DFT-r2SCAN predicts that V2Be3Si (P63/mmc) has a phonon-limited resistivity at 300 K along the most conductive direction (r2SCAN) of 10.08 μΩ-cm, a resistivity anisotropy ρ_max/ρ_min (r2SCAN) of 1.92, a ρ_ph(77 K) from Ziman's formula with r2SCAN of 0.62 μΩ-cm, a phonon-limited TCR at 300 K of 0.467 % per K, an electron transport lifetime τ_tr at 300 K (Drude model, r2SCAN) of 31.3 fs and a Drude plasma frequency calculated with r2SCAN of 3.25 eV.